TiV5Cr2 (I4/mmm) (keeping the TiV5W2 lattice) was studied in r²SCAN (remark: doubtful), where its DOS within ~0.2 eV of EF equals 1.386 states/eV per atom, its spin polarization around the Fermi energy equals 26.54 % and its maximum site-projected spin moment equals 2.265 μB.
ZrCr4Co (P4/mmm) was studied in r²SCAN (remark: doubtful), where its DOS within ~0.2 eV of EF equals 0.725 states/eV per atom, its spin polarization around the Fermi energy equals 52.55 % and its maximum site-projected spin moment equals 2.657 μB.
Within r²SCAN, Ti2Co (I4/mmm) (uniaxial strain ∥ [110]: +2.4%, transverse dimensions constant) is found to have a DOS within ~0.2 eV of EF of 0.781 states/eV per atom, a mean carrier speed at the Fermi energy of 3.313 10⁵ m/s, a spin polarization around the Fermi energy of 4.55 %, a maximum site-projected spin moment of 1.299 μB, an E(ε) − E(0) of 4.784 meV atom⁻¹ and a uniaxial stress (+ tensile, − compressive) of 5.281 GPa.
Ag7Cd (Fmmm) was studied in LDA, where its DOS within ~0.2 eV of EF equals 0.272 states/eV per atom.
Mo2GaSi (P63/mmc) was studied in SCAN, where its DOS within ~0.2 eV of EF equals 0.495 states/eV per atom.
NiAu2AgIn2 (R3m) was studied in HSE06, where its DOS within ~0.2 eV of EF equals 0.399 states/eV per atom.
TaPt6Ga (P4/mmm) was studied in r²SCAN, where its DOS within ~0.2 eV of EF equals 0.194 states/eV per atom, its VRH shear modulus G equals 94.36 GPa, its polycrystalline Young's modulus (Hill) equals 251.9 GPa, its C11 equals 359.3 GPa, its C12 equals 207.8 GPa and its C13 equals 202.1 GPa.
Sc2RuNi (P4/mmm) was studied in r²SCAN, where its DOS within ~0.2 eV of EF equals 0.335 states/eV per atom and its mean carrier speed at the Fermi energy equals 4.512 10⁵ m/s.